When the reaction MoO2Cl2 → MoO2Cl* + Cl* at a full inhibitor layer of acetic acid (bound by AcOH → C2H3O* + O* + ½ H2; 3.9 per nm²) on bare (110) face of molybdenum (1.54 nm² supercell, gas pressure 10 Pa) is calculated with transition-state theory on rev-vdW-DF2//r2SCAN+rVV10 (remark: not checked against measurements; the product can fall back, so it assumes a further step that takes 1 s; with estimated vibrations), the base-10 logarithm of the per-site net rate in s⁻¹ at 250 °C, assuming no competing reactions is -6.8, the base-10 logarithm of the per-site net rate in s⁻¹ at 400 °C, assuming no competing reactions is -7.4 and the base-10 logarithm of the per-site net rate in s⁻¹ at 550 °C, assuming no competing reactions is -8.6.
When the gas-phase reaction WOCl4(SMe2) → WOCl4 + Me2S is calculated with a collision-limit estimate on r2SCAN-D4//PBE0-D3(BJ) (remark: not checked against measurements), the maximum possible log10 k∞ at 200 °C, k∞ in s⁻¹ is 10.9, the maximum possible log10 k∞ at 300 °C, k∞ in s⁻¹ is 12.2 and the maximum possible log10 k∞ at 400 °C, k∞ in s⁻¹ is 13.0.
When an adlayer of HCOO on Ru(10-15) (1.35 nm² cell) is calculated with RPBE//rev-vdW-DF2 (remark: lies above a mixture of thinner and denser layers in rev-vdW-DF2), the coverage-dependent average formation energy per adsorbate, θ = 8.1 nm⁻², relative to H2O, CH4 and H2 in the gas phase is 1.99 eV.
We ran rev-vdW-DF2 on solid Al(C14H22N5)(Me)2 (C14H22N5 has SMILES Cc1cc(C)n(CC[N-]CCn2nc(C)cc2C)n1) (molecular solid, space group: P21/c, formula units per primitive cell: 4) and found that its average Al-N bond distance is 1.930 Å, its average Al-C bond distance is 1.988 Å, its intermolecular d_min(N···H) is 2.45 Å, its intermolecular d_min(C···H) is 2.71 Å and its shortest intermolecular H···H distance is 2.19 Å.
When gaseous TiH2F (name: fluorodihydridotitanium) is calculated with ωB97M-V//ωB97X-D3(BJ) (remark: an electronic state is unsure), the positive-ion energy change on relaxing from the neutral's geometry (ion undergoes rearrangement) is -1.78 eV and the E(anion, optimized) − E(anion, neutral geometry) is -0.21 eV.
When L10 PtHg (r²SCAN geometry) is calculated with r2SCAN+SOC, the Sharvin conductance per unit area through the (001) plane is 0.789 ×10¹⁵ S/m², the Sharvin conductance per unit area through the (100) plane is 0.574 ×10¹⁵ S/m², the Sharvin conductance per unit area through the (110) plane is 0.491 ×10¹⁵ S/m², the Sharvin conductance per unit area through the (101) plane is 0.589 ×10¹⁵ S/m² and the Sharvin conductance per unit area through the (111) plane is 0.565 ×10¹⁵ S/m².
We ran rev-vdW-DF2 on Te on Se's site in free-standing monolayer 1T-HfSe2 and found that its favoured charge state q for E_F in the middle of the gap is 0.00 e.
When the band of the Si-Cl stretch of Cl bonded to Si (the lower in wavenumber of 2 such; 2 modes per cell) at the reacting site after the step SiH2Cl2(g) → SiH2Cl* + Cl* (at the two atoms of one dimer (bare Si and bare C)) on Si(001)-(2×1) surface terminated with hydrogen except at the reaction site (supercell cross-section 2.4 nm²) is calculated with r2SCAN+rVV10 (remark: the product may have lower forms; less sure, as it couples to atoms that were held), the fraction of the band's vibrational character from the assigned motion is 63 %.